First-principles data

According to r2SCAN+rVV10, Cs2ZrBr3Cl3 in P1 has an energy of mixing from Cs2ZrCl6 and Cs2ZrBr6 in the P-3m1 structure of 5.193 meV/atom.

At the HSE06 level, Cs2ZrBrCl5 in Cm (remark: doubtful: it includes the strain energy of another functional's geometry) shows an energy of mixing from Cs2ZrCl6 and Cs2ZrBr6 in the P-3m1 structure of 1.944 meV/atom.